Computed values

| Formula | Functional | Remark | Result |
|---|---|---|---|
| junction between β-Ga1.75In0.25O3 and β-Ga2O3 on β-Al0.5In0.25Ga1.25O3(−201) | a dielectric-dependent hybrid + spin-orbit coupling | this method failed a lab check: barrier for holes | valence band offset ΔEv (positive if lower in β-Ga2O3) 0.105 eV |
| I-42d ZnSiAs2(110) on P-4m2 Ga2AsP(112) [zincblende (110)], fit 2 | r2SCAN+rVV10 | - | interface separation work (W_sep) 1.81 J m-2; shortest cross-interface distance d_min 2.30 Å; interfacial dipole shift 0.03 eV |